With DFT-r2SCAN, we obtain for rhombohedral Zr3N4 in R-3m, #166 an electronic dielectric constant of 9.73.
Calculations on hexagonal AgDy3GeS7 in P63, #173 with DFT-r2SCAN yield an electronic dielectric constant of 7.14, a lowest optical phonon frequency at Γ of 32 cm^-1, a maximum zone-center phonon frequency with LO-TO splitting of 440 cm^-1 and a mean wavenumber of the polar vibrational modes of 133 cm^-1.
Calculations on monoclinic HfK2F6 in C2/c, #15 with DFT-r2SCAN yield an electronic dielectric constant of 2.22, a frequency of the lowest-lying optical mode of 53 cm^-1, a maximum zone-center phonon frequency with LO-TO splitting of 549 cm^-1, a maximum principal refractive index n_max of 1.50 and a maximum principal value of the hafnium Born effective charge tensor of 4.80 e.
Calculations on RbK2TbCl6 in R3 with DFT-r2SCAN yield an electronic dielectric constant of 2.37, a lowest optical phonon frequency at Γ of 32 cm^-1, a maximum zone-center phonon frequency with LO-TO splitting of 272 cm^-1 and a mean wavenumber of the polar vibrational modes of 96 cm^-1.
Calculations on LiAlGeO4 in P6422 with DFT-r2SCAN yield an electronic dielectric constant of 2.45.
With DFT-r2SCAN, we obtain for rhombohedral SnBaF6 in R-3, #148 an electronic dielectric constant of 2.33, a lowest optical phonon frequency at Γ of 97 cm^-1 and a maximum zone-center phonon frequency with LO-TO splitting of 602 cm^-1.
With DFT-r2SCAN, we obtain for monoclinic MoAlO4 in C2/m, #12 an electronic dielectric constant of 6.03.
With DFT-r2SCAN, we obtain for tetragonal ZnHgSiTe4 in I-4, #82 an electronic dielectric constant of 9.99.
Calculations on monoclinic V2LiO5F in Cm, #8 with DFT-r2SCAN yield an electronic dielectric constant of 4.93.
With DFT-r2SCAN, we obtain for ferroelectric perovskite TiCdO3 in Pna21, #33 an electronic dielectric constant of 6.15, a lowest optical phonon frequency at Γ of 84 cm^-1 and a maximum zone-center phonon frequency with LO-TO splitting of 785 cm^-1.
Calculations on β-HfNBr with DFT-r2SCAN yield an electronic dielectric constant of 5.30.
Calculations on monoclinic NaSi5BO12 in P21, #4 with DFT-r2SCAN yield an electronic dielectric constant of 2.08.
Calculations on monoclinic ZrNa2Se3 in C2/m, #12 with DFT-r2SCAN yield an electronic dielectric constant of 6.60.
Calculations on trigonal Hg2CsCl5 in P31m, #157 with DFT-r2SCAN yield an electronic dielectric constant of 3.26.
Calculations on tetragonal ScP2O6F in I-42d, #122 with DFT-PBEsol yield an electronic dielectric constant of 2.73, a lowest optical phonon frequency at Γ of 60 cm^-1 and a maximum zone-center phonon frequency with LO-TO splitting of 1304 cm^-1.
Experiment gives NbKO3 (Amm2) an electronic permittivity of 4.69. With DFT-PBEsol, we obtain for orthorhombic NbKO3 in Pnma, #62 an electronic dielectric constant of 5.68, a lowest optical phonon frequency at Γ of 99 cm^-1, a maximum zone-center phonon frequency with LO-TO splitting of 887 cm^-1, a width of the negative-permittivity region between 30 and 330 cm⁻¹ of 131 cm^-1 and an ω_min of the polar optical modes of 152 cm^-1.